Q: What does ωB97M-V//ωB97X-D3(BJ) give for gaseous Sn(OtBu)2 (name: bis(tert-butoxo)tin)?
A: The Sn 5p contribution to the orbital occupied by the extra electron at the optimized anion geometry is 88 %, the O 2p contribution to the orbital occupied by the extra electron at the optimized anion geometry is 7 % and the rms radius of the anion orbital holding the extra electron after geometry relaxation is 2.2 Å.

Q: What does ωB97M-V//ωB97X-D3(BJ) give for gaseous SnMe3Ph (name: trimethyl(phenyl)tin) (remark: the ion is at best metastable)?
A: The Sn 5p contribution to the orbital occupied by the extra electron at the optimized anion geometry is 35 %, the C 2p contribution to the orbital occupied by the extra electron at the optimized anion geometry is 25 %, the Sn 5s contribution to the orbital occupied by the extra electron at the optimized anion geometry is 15 %, the C 2s contribution to the orbital occupied by the extra electron at the optimized anion geometry is 10 %, the H 1s contribution to the orbital occupied by the extra electron at the optimized anion geometry is 5 % and the excess-electron MO fraction outside the free atoms' occupied AO shells (optimized anion) is 10 %.

Task: estimate the ωB97M-V//ωB97X-D3(BJ) result for gaseous SnH (name: tin monohydride).
Answer: Sn 5p contribution to the orbital occupied by the extra electron at the optimized anion geometry 100 % and rms radius of the anion orbital holding the extra electron after geometry relaxation 2.2 Å

Q: What does ωB97M-V//ωB97X-D3(BJ) give for gaseous Sn(SiH3)3 (name: tris(silyl)tin)?
A: The Sn 5p contribution to the orbital occupied by the extra electron at the optimized anion geometry is 55 %, the Sn 5s contribution to the orbital occupied by the extra electron at the optimized anion geometry is 20 %, the H 1s contribution to the orbital occupied by the extra electron at the optimized anion geometry is 10 %, the Si 3p contribution to the orbital occupied by the extra electron at the optimized anion geometry is 10 % and the rms radius of the anion orbital holding the extra electron after geometry relaxation is 2.2 Å.